DFT results

| crystal | space group | functional | result |
|---|---|---|---|
| FeCuSb | P4/nmm | r2SCAN meta-GGA | per cent change in a-axis length for a unit-cell volume change of 1 per cent 0.33; Δc/c (%) per 1% ΔV/V 0.34 |
| stibnite antimony(III) sulfide | - | r²SCAN+rVV10 | per cent change in a-axis length for a unit-cell volume change of 1 per cent 0.59; per cent change in b-axis length for a unit-cell volume change of 1 per cent 0.06; Δc/c (%) per 1% ΔV/V 0.36 |